First-principles data

r²SCAN gives Na migration by the interstitial mechanism in Nb2N (P-31m) a net Bader charge of the Na atom in the transition state of 0.67 e, a magnetic moment of Na at the transition state of 0 Bohr magnetons, a V_rel (saddle point) of 14.7 Å^3, a nearest sodium-niobium distance at the transition state of 2.19 Å and a nearest sodium-nitrogen distance at the transition state of 2.40 Å.